DFT results

1. H/Si(111), reaction Si2H6(g) + H* → SiH3* + SiH4(g) (exchange with a surface group; the molecule's Si atom gives one of its own H atoms to the leaving group, and takes the surface's) at a surface Si atom, A = 1.15 nm² per surface cell: r²SCAN+rVV10 d(Si–Si) at the TS (bond formed) 3.51 angstrom, TS bond distance Si-H, shorter of the two bonds formed in the reaction 1.61 angstrom, TS bond distance Si-H, longer of the two bonds formed in the reaction 2.13 angstrom, R(Si-Si) in the transition-state geometry, bond broken 2.76 angstrom, transition-state interatomic distance of the Si–H bond broken in the reaction, smaller of two values 1.52 angstrom, TS bond length of the longer of the two Si–H bonds that are cleaved 1.68 angstrom